Simulation summary

Formula & Case & Theory & d$_{min}$(Cu-Si) [Å] & d$_{min}$(Cu-Co) [Å] & Bader charge of the Cu solute [e] & Solute-induced expansion normal to the boundary (relative to the clean boundary) [Å] \\
\hline
Cu-for-Si substitution at the Σ3 (112)[1$\bar{1}$0] STGB of fluorite-structured CoSi$_2$ & 0.96 solute atoms per nm² & r²SCAN & 2.36 & 2.43 & 0.01 & -0.02 \\